Formula & Space group & System & Theory & Remark & Result \\
\hline
Pd$_2$Si (palladium silicide) & P$\bar{6}$2m, no. 189 & free-standing 0.79 nm diameter [0001] nanowire, 12 atoms per repeat, as Pd8Si4 & RPBE on rescaled r2SCAN geometries & - & N(E$_F$) 0.434 states/(eV atom) \\
Ir (iridium) & Fm$\bar{3}$m, no. 225 & randomly placed Si atoms on Ir sites, 2.9 per 100 lattice sites & LDA on PBEsol geometries & - & N(E$_F$) 0.87 states/(eV atom) \\
amorphous Co80Si20 & - & melt-quenched, begun with parallel moments & DFT-PBEsol & a learned potential made the glass & DOS at the Fermi level 1.1 states/(eV atom) \\
Rh (rhodium) & Fm$\bar{3}$m, no. 225 & randomly placed P atoms on Rh sites, 12.0 per 100 lattice sites & LDA on PBEsol geometries & many defects may have changed form on relaxing & N(E$_F$) 1.2 states/(eV atom) \\
CoSi$_2$ (cobalt disilicide) & Fm$\bar{3}$m, no. 225 & randomly placed interstitial H atoms, 5.8 per 100 lattice sites & r2SCAN on PBEsol geometries & - & N(E$_F$) 0.26 states/(eV atom) \\
Ag & Fm-3m & free-standing 2.04 nm diameter [110] nanowire, 55 atoms per repeat & PBEsol on rescaled r2SCAN geometries & - & N(E$_F$) 0.278 states/(eV atom) \\
NbSi$_2$ (niobium disilicide) & P6$_2$22, no. 180 & randomly placed Nb atoms on Si sites, 3.2 per 100 lattice sites, or 5% of the Si sites & r2SCAN on PBEsol geometries & - & N(E$_F$) 0.38 states/(eV atom) \\
Pt (platinum) & Fm$\bar{3}$m, no. 225 & free-standing 0.44 nm diameter [111] nanowire, 7 atoms per repeat & r2SCAN on rescaled PBEsol geometries & - & N(E$_F$) 0.791 states/(eV atom) \\
MoSi2 & I4/mmm & free-standing 1.95 nm thick (001) film, 15 atomic layers, both faces Si-terminated and cut 1.29 Å above the next Mo layer & RPBE on rescaled r2SCAN geometries & - & N(E$_F$) 0.140 states/(eV atom) \\
TiN & Fm-3m & free-standing 0.61 nm thick (111) film, 5 atomic layers, both faces Ti-terminated & RPBE on rescaled r2SCAN geometries & - & N(E$_F$) 0.632 states/(eV atom) \\
NiSi & Pnma & randomly placed P atoms on Si sites, 6.2 per 100 lattice sites, or 12% of the Si sites & DFT-PBEsol & - & N(E$_F$) 0.32 states/(eV atom) \\
Ru (ruthenium) & P6$_3$/mmc, no. 194 & randomly placed interstitial B atoms, 3.1 per 100 lattice sites & LDA on PBEsol geometries & - & N(E$_F$) 0.83 states/(eV atom) \\
NiSi$_2$ (nickel disilicide) & Fm$\bar{3}$m, no. 225 & randomly placed B atoms on Si sites, 12.1 per 100 lattice sites, or 18% of the Si sites & LDA on PBEsol geometries & - & N(E$_F$) 0.23 states/(eV atom) \\
Mo (molybdenum) & Im$\bar{3}$m, no. 229 & randomly placed Al atoms on Mo sites, 12.0 per 100 lattice sites & r2SCAN on PBEsol geometries & - & N(E$_F$) 0.55 states/(eV atom) \\
IrAl & Pm$\bar{3}$m, no. 221 & randomly placed Ir vacancies, 2.8 per 100 lattice sites, or 6% of the Ir sites & LDA on PBEsol geometries & - & N(E$_F$) 0.16 states/(eV atom) \\
HfN (hafnium nitride) & Fm$\bar{3}$m, no. 225 & randomly placed H atoms on N sites, 5.8 per 100 lattice sites, or 12% of the N sites & r2SCAN on PBEsol geometries & - & N(E$_F$) 0.28 states/(eV atom) \\
TaN (tantalum nitride) & P$\bar{6}$m2, no. 187 & free-standing 1.01 nm thick (0001) film, 7 atomic layers, both faces Ta-terminated & PBEsol + non-self-consistent spin-orbit coupling on rescaled r2SCAN geometries & functionals differ widely on its moments & N(E$_F$) 0.436 states/(eV atom) \\
non-crystalline Ir$_{65}$Si$_{35}$ & - & melt-quenched & LDA on PBEsol geometries & not fully relaxed; a learned potential made the glass & DOS at the Fermi level 0.56 states/(eV atom) \\
RuAl (ruthenium aluminide) & Pm$\bar{3}$m, no. 221 & free-standing 1.05 nm thick (110) film, 5 atomic layers, with 7.9 N atoms/nm² adsorbed in an ordered layer on the top face & DFT (r2SCAN) & magnetic here, unlike the bulk, perhaps spuriously; functionals differ widely on its moments & density of states at the Fermi energy per conductor atom 0.775 states/(eV atom) \\
WC & P-6m2 & free-standing 1.77 nm thick (10-10) film, 14 atomic layers, unlike faces with the top one C-terminated & PBEsol + non-self-consistent spin-orbit coupling on rescaled r2SCAN geometries & functionals differ widely on its moments & N(E$_F$) 0.342 states/(eV atom) \\
Al$_3$Sc (scandium trialuminide) & Pm$\bar{3}$m, no. 221 & randomly placed Sc vacancies, 5.8 per 100 lattice sites, or 23% of the Sc sites & DFT-PBEsol & - & N(E$_F$) 0.32 states/(eV atom) \\
RhAl (rhodium aluminide) & Pm$\bar{3}$m, no. 221 & free-standing 1.05 nm thick (110) film, 5 atomic layers, with 8 Cl atoms/nm² adsorbed in an ordered layer on the top face & PBEsol on rescaled r2SCAN geometries & - & density of states at the Fermi energy per conductor atom 0.301 states/(eV atom) \\
W & Im-3m & randomly placed interstitial N atoms, 6.0 per 100 lattice sites & DFT-PBEsol & - & N(E$_F$) 0.52 states/(eV atom) \\
TiSi$_2$ (titanium disilicide) & Fddd, no. 70 & randomly placed interstitial C atoms, 11.9 per 100 lattice sites & r2SCAN on PBEsol geometries & a cell changed shape, which a film might not allow & N(E$_F$) 0.31 states/(eV atom) \\
Al$_3$Lu & Pm$\bar{3}$m, no. 221 & antisite disorder, long-range order parameter 0.00, where 1 is ordered and 0 random & DFT-PBEsol & the lattice partly rebuilt itself on relaxing; a cell changed shape, which a film might not allow & N(E$_F$) 0.48 states/(eV atom); total energy per atom referenced to the perfect lattice 0.221 eV/atom \\
Cu (copper) & Fm$\bar{3}$m, no. 225 & free-standing 1.57 nm diameter [110] nanowire, 43 atoms per repeat & RPBE on rescaled r2SCAN geometries & - & N(E$_F$) 0.294 states/(eV atom) \\
Ta (tantalum) & Im$\bar{3}$m, no. 229 & free-standing 1.17 nm thick (110) film, 5 atomic layers, with 6.5 N atoms/nm² adsorbed in an ordered layer on the top face & RPBE on rescaled r2SCAN geometries & - & density of states at the Fermi energy per conductor atom 1.27 states/(eV atom) \\
Au & Fm-3m & free-standing 1.19 nm thick (111) film, 5 atomic layers & PBEsol + non-self-consistent spin-orbit coupling on rescaled r2SCAN geometries & - & N(E$_F$) 0.324 states/(eV atom) \\
MoP (molybdenum phosphide) & P$\bar{6}$m2, no. 187 & free-standing 1.78 nm thick (11-20) film, 11 atomic layers & DFT (r2SCAN) & magnetic here, unlike the bulk, perhaps spuriously; functionals differ widely on its moments & N(E$_F$) 0.456 states/(eV atom) \\
RuSi & Pm-3m & antisite disorder, long-range order parameter 0.75, where 1 is ordered and 0 random & DFT-PBEsol & the lattice partly rebuilt itself on relaxing; a cell changed shape, which a film might not allow; not fully relaxed & N(E$_F$) 0.34 states/(eV atom); total energy per atom referenced to the perfect lattice 0.234 eV/atom \\
Os (osmium) & P6$_3$/mmc, no. 194 & free-standing 1.51 nm thick (0001) film, 7 atomic layers & PBEsol + non-self-consistent spin-orbit coupling on rescaled r2SCAN geometries & - & N(E$_F$) 0.737 states/(eV atom) \\
PdAl & P213 & randomly placed Pd atoms on Al sites, 6.2 per 100 lattice sites, or 12% of the Al sites & DFT-PBEsol & - & N(E$_F$) 0.36 states/(eV atom) \\